Simulation summary

DFT-r2SCAN gives orthorhombic Ti2V intermetallic (space group Cmmm) a 3d orbital population per Ti atom (occupied states) of 3.0, a mean energy of the filled titanium 3d states measured from the Fermi level of -1.22 eV, a 3d orbital population per V atom (occupied states) of 3.9 and a mean energy of the filled vanadium 3d states measured from the Fermi level of -1.41 eV. DFT-r2SCAN predicts that rhombohedral Mg2Zn15Al2 intermetallic (space group R-3m) has an imaginary dielectric function ε2 (interband only) at 3 eV of 12 and an imaginary dielectric function ε2 (interband only) at 5 eV of 2.0.